Calculated properties

With DFT-HSE06, we obtain for Ga-substitutional Sn in freestanding ML GaTe (remark: such sites, shapes and spins missed their lab check) a net magnetic moment from spin at q = -1 of 0.0 μB, a d_min(Sn–Ga) in charge state -1 of 2.73 Å and a Bader (QTAIM) charge of the Sn atom, q = -1 of 0.55 e.